Calculated properties

[r2SCAN+rVV10 with HSE06 band edges] K3AuO(110)/FeP2(010): ΔEv (K3AuO relative to FeP2) = 0.64 eV, ΔEc (K3AuO relative to FeP2) = 0.44 eV
[HSE06] MgGeP2(100)/Si3Ge(110) [diamond structure (100)], coincidence cell 3 (remark: not checked against measurements): ΔEv (MgGeP2 relative to Si3Ge) = -0.57 eV, ΔEc (MgGeP2 relative to Si3Ge) = 0.67 eV
[r2SCAN+rVV10 with HSE06 band edges] YBO3(100)/BaPdS2(110): ΔEv (YBO3 relative to BaPdS2) = -2.09 eV, ΔEc (YBO3 relative to BaPdS2) = 3.83 eV
[r2SCAN+rVV10 with HSE06 band edges] cubic ZnS(110)/CaNb2O6(010): ΔEv (ZnS relative to CaNb2O6) = 2.35 eV, ΔEc (ZnS relative to CaNb2O6) = 0.47 eV
[r2SCAN+rVV10 with HSE06 band edges] Ge(100)/ZnGa2O4(100): ΔEv (Ge relative to ZnGa2O4) = 3.62 eV, ΔEc (Ge relative to ZnGa2O4) = -0.12 eV
[r2SCAN+rVV10 with HSE06 band edges] BaGeO3(001)/AlInAs2(001) [zincblende (100)]: ΔEv (BaGeO3 relative to AlInAs2) = -3.52 eV, ΔEc (BaGeO3 relative to AlInAs2) = 0.59 eV
[r2SCAN+rVV10 with HSE06 band edges] Pb2ZrTiO6(100) [perovskite (110)]/Sr2Ta2O7(010): ΔEv (Pb2ZrTiO6 relative to Sr2Ta2O7) = 1.75 eV
[r2SCAN+rVV10 with HSE06 band edges] LaOCl(001)/PdS(001): ΔEv (LaOCl relative to PdS) = -2.43 eV, ΔEc (LaOCl relative to PdS) = 2.29 eV
[r2SCAN+rVV10 with HSE06 band edges] MgGeP2(100)/MgGeAs2(100), coincidence cell 3 (remark: not checked against measurements): ΔEv (MgGeP2 relative to MgGeAs2) = -0.49 eV, ΔEc (MgGeP2 relative to MgGeAs2) = 0.09 eV
[r2SCAN+rVV10 with HSE06 band edges] Cs2PtCl6(100)/MgCN2(01-12): ΔEv (Cs2PtCl6 relative to MgCN2) = -0.37 eV, ΔEc (Cs2PtCl6 relative to MgCN2) = -2.24 eV
[r2SCAN+rVV10 with HSE06 band edges] La2Hf2O7(110)/Lu2WO6(001): ΔEv (La2Hf2O7 relative to Lu2WO6) = 0.76 eV, ΔEc (La2Hf2O7 relative to Lu2WO6) = 1.92 eV
[r2SCAN+rVV10 with HSE06 band edges] MgSiAs2(110)/CdSiAs2(110) (remark: not checked against measurements): ΔEv (MgSiAs2 relative to CdSiAs2) = -0.40 eV, ΔEc (MgSiAs2 relative to CdSiAs2) = -0.09 eV
[r2SCAN+rVV10 with HSE06 band edges] Sr2TiO4(001)/InP(100): ΔEv (Sr2TiO4 relative to InP) = -2.32 eV, ΔEc (Sr2TiO4 relative to InP) = -0.17 eV
[r2SCAN+rVV10 with dielectric-dependent hybrid r2SCAN band edges] InAs(100)/CdZnTe2(001) [zincblende (100)], coincidence cell 4 (remark: not checked against measurements): ΔEv (InAs relative to CdZnTe2) = 0.02 eV, ΔEc (InAs relative to CdZnTe2) = -1.50 eV
[r2SCAN+rVV10 with dielectric-dependent hybrid r2SCAN band edges] ZnGeAs2(110)/GaAs(110) (remark: not checked against measurements): ΔEv (ZnGeAs2 relative to GaAs) = 0.13 eV, ΔEc (ZnGeAs2 relative to GaAs) = -0.24 eV
[r2SCAN+rVV10 with HSE06 band edges] cubic ZrO2(111)/hexagonal MoS2(0001): ΔEv (ZrO2 relative to MoS2) = -2.04 eV, ΔEc (ZrO2 relative to MoS2) = 1.51 eV